Computed values

Compound; Symmetry; System; Functional; Remark; Result
C18H10Cl2; P-1, no. 2; at 4 GPa; rVV10; doubtful: two programs disagree under rVV10; electron effective mass m* 4.28 m_e
AgSmS2; R-3m; -; DFT (PBEsol); -; "volumetric mass density 6.521 g/cm^3; average nearest-neighbour interatomic distance 2.744 Å; cell length a 4.085 Å; c-axis lattice parameter 17.04 Å; average of the 6 shortest interatomic distances from the Ag site 2.735 Å"
Co3Ir2Si5; P4/mmm, no. 123; -; mBEEF; doubtful: it includes the strain energy of another functional's geometry; heat of formation -0.36 eV/atom
Sr3ZrTi2O9; P-3m1, no. 164; -; SevenNet-l3i5 (machine-learned potential); -; volume 13.1 Å³ per atom
Cu2MoI6; R-3; -; rev-vdW-DF2; -; "DOS within ~0.2 eV of E_F 0.551 states/eV per atom; near-E_F spin polarization 91.79 %; largest local magnetic moment (spin contribution) 1.765 μ_B"
In5Br4I; C2/m, no. 12; +1.2% shear strain between [001] and [010]; HSE06 hybrid DFT; -; calculated energy gap 1.77 eV
C4H3N3; Pc, no. 7; +1.5% uniaxial strain along [001]; DFT-LDA; doubtful; electron effective mass m* 3.57 m_e
SrMgLiSi2; P42/mmc; -; DFT (PBEsol); -; B_0 50 GPa